Compound & Symmetry & Method & Result & lab value \\
\hline
Al₂Ru₂LaB & No. 123 & r2SCAN & density ρ 6.68 g/cm^3; decomposition energy ΔE_d (compound minus competing phases) -29 meV per atom; crystal binding energy relative to isolated atoms 5.67 eV/atom; DOS at the Fermi level 0.32 per eV per atom & - \\
Sn₃Sc₅ & No. 193 & r2SCAN & density ρ 5.15 g/cm^3; decomposition energy ΔE_d (compound minus competing phases) -82 meV per atom; crystal binding energy relative to isolated atoms 4.49 eV/atom; DOS at the Fermi level 0.62 per eV per atom & - \\
TaHfB₂ & No. 38 & r2SCAN & density ρ 13.18 g/cm^3; decomposition energy ΔE_d (compound minus competing phases) 10 meV per atom; crystal binding energy relative to isolated atoms 7.51 eV/atom; DOS at the Fermi level 0.30 per eV per atom & - \\
Sn₃La₁₀Te₃ & No. 189 & r2SCAN & density ρ 6.61 g/cm^3; decomposition energy ΔE_d (compound minus competing phases) 23 meV per atom; crystal binding energy relative to isolated atoms 4.58 eV/atom; DOS at the Fermi level 0.66 per eV per atom & - \\
BaNdAlO4 & I4mm & r2SCAN & density ρ 6.66 g/cm^3; decomposition energy ΔE_d (compound minus competing phases) 79 meV per atom & - \\
NbLaSi₃ & No. 194 & PBEsol & density ρ 5.53 g/cm^3; decomposition energy ΔE_d (compound minus competing phases) 18 meV per atom; DOS at the Fermi level 0.52 per eV per atom & - \\
Sc₄Sb₃ & No. 220 & r2SCAN+rVV10 & density ρ 5.53 g/cm^3; decomposition energy ΔE_d (compound minus competing phases) 13 meV per atom; crystal binding energy relative to isolated atoms 4.64 eV/atom; DOS at the Fermi level 0.38 per eV per atom & - \\
ScPtIn & P-62m & r2SCAN & density ρ 10.12 g/cm^3; decomposition energy ΔE_d (compound minus competing phases) -30 meV per atom; crystal binding energy relative to isolated atoms 5.05 eV/atom; DOS at the Fermi level 0.75 per eV per atom & - \\
SiSb & No. 12 & r2SCAN+D4 & density ρ 4.40 g/cm^3; decomposition energy ΔE_d (compound minus competing phases) 102 meV per atom & - \\
BaGe & Cmcm & r2SCAN & density ρ 5.27 g/cm^3; decomposition energy ΔE_d (compound minus competing phases) -30 meV per atom; crystal binding energy relative to isolated atoms 3.67 eV/atom; DOS at the Fermi level 0.23 per eV per atom & - \\
TlPdY & No. 189 & r2SCAN & density ρ 9.98 g/cm^3; decomposition energy ΔE_d (compound minus competing phases) -30 meV per atom; crystal binding energy relative to isolated atoms 4.16 eV/atom; DOS at the Fermi level 0.74 per eV per atom & - \\
CaGaN & P4/nmm & r2SCAN+rVV10 & density ρ 4.37 g/cm^3; decomposition energy ΔE_d (compound minus competing phases) -9 meV per atom; crystal binding energy relative to isolated atoms 4.25 eV/atom; DOS at the Fermi level 0.14 per eV per atom & CaGaN (phase not stated): density = 4.29 g/cm³ (tetragonal) \\